First-principles data

Formula; Symmetry; Case; Functional; Remark; Computed Eg [eV]; expt.
Na3Sr3Sb2Bi(10-10); P-62m; film 21.3 angstroms in thickness; HSE06; -; 0.87; -
SrPuO4; R-3m; -; r²SCAN; doubtful: the gap is so narrow that the bands may be crossed or inverted; 0.12; -
Co3Si; Pmmn; (100) surface, 4.0 Å film; r2SCAN+rVV10; -; 0.00; bulk Co3Si (phase not stated): band gap = 0 eV (metallic, no gap)
Cu4Al3; R3m; (11-20) surface, 6.8 Å film; HISS; -; 0.00; bulk Cu4Al3 (monoclinic): band gap = 0 eV (metallic, no gap)
GeSi5(010); P2_1/m; 5.8 Å layer with hydrogen surface passivation; HSE06; -; 2.13; -
ScPd6Ga2(010); C2/m; film 6.7 angstroms in thickness; HSE06; -; 0.00; -
Fr2AgAuCl6; I4/mmm; -; HSE06; -; 1.92; -
FeAu3Al2; P4/mmm; -; PBEsol; -; 0.00; -
NpP (neptunium monophosphide); Pm-3m; -; HSE06; -; 0.00; -
FrZnI3(010); Cmc2_1; film 14.7 angstroms in thickness; HSEsol; -; 3.98; -
BeAg2SnS4(100); I-4; film 8.4 angstroms in thickness; PBEsol; -; 1.20; -
rhombohedral barium bismuthate(11-20); R-3; film 9.3 angstroms in thickness; r2SCAN+rVV10; -; 0.76; -
Ag7Cu2(10-11); R-3; film 8.3 angstroms in thickness; HSE06; -; 0.00; -
Zr3C2; Immm; -; LDA; -; 0.00; -
GeSeTe; I212121; -; evGW0@PBEsol; -; 0.93; -
Ti5Te; Cmmm; -; MVS; -; 0.00; -